First-principles data

When an O atom (neighbours In at 2.05 Å (which has 5 O), In at 2.07 Å (5 O), In at 2.23 Å (6 O); 2.62 Å from the defect) at an O vacancy (charge +1; the missing O was bonded to 3 In and 1 Zn; nearest metals Zn at 1.9 Å, In at 2.1 Å, In at 2.6 Å, In at 2.6 Å and In at 3.2 Å) in amorphous In-Ga-Zn oxide (In:Ga:Zn = 2:1:3) is calculated with HSE06 on r²SCAN geometries (remark: a learned potential made the glass; it may ionize in a larger cell; this form is never the stable one in HSE06), the net s spin on the atom (in its PAW sphere) is 0.003 electrons and the net p spin on the atom (in its PAW sphere) is 0.068 electrons.

When the reaction Al(CH3CH(CH2)CH3)(Cp)* → Al(CH3CH(CH2)CH3)* + (Cp)* on Al-terminated RuAl(100) is calculated with harmonic transition-state theory on rev-vdW-DF2 (remark: this method missed its lab check on barriers), the log10 of the forward rate constant in s⁻¹ (200 °C) is 7.3, the log10 of the forward rate constant in s⁻¹ (300 °C) is 8.5, the log10 of the forward rate constant in s⁻¹ (400 °C) is 9.3 and the log10 of the backward rate constant in s⁻¹ (300 °C, per site at unit coverages) is 10.0.

When an N atom (bonded to 2 C and Zr, and to Si of the surface; one of 2 alike) of intact adsorbed ZrCp(NMe2)3 on unpassivated silicon (100) in the p(2×2) tilted-dimer structure (coverage = 0.85/nm2) is calculated with r²SCAN on r²SCAN+rVV10 geometries (remark: partly dissociated, with a bond stretched by over 18%), the Bader charge of N (ground state) is -1.47 e, the Bader charge of N (with the core hole, counting its charge) is -1.32 e, the adsorbate's gain of Bader electrons with the core hole (which overstates the charge transfer) is 0.22 and the range of the initial-state N 1s shifts over the like atoms (highest less lowest) is 0.09 eV.

When an O atom (bonded to 2 In and 2 Zn; 2.71 Å from the defect) at an O vacancy holding two H (charge +2; as one H on metal and a hydroxyl; the missing O was bonded to 2 In and 2 Zn; nearest metals Zn at 2.0 Å, In at 2.1 Å, In at 2.6 Å, Zn at 3.0 Å and Zn at 3.0 Å) in a-In-Zn-O (cation ratio In:Zn = 1:2) is calculated with r²SCAN (remark: such values missed their lab check; a learned potential made the glass), the quadrupole coupling C_Q of ¹⁷O is 1.96 MHz and the field-gradient asymmetry η is 0.73.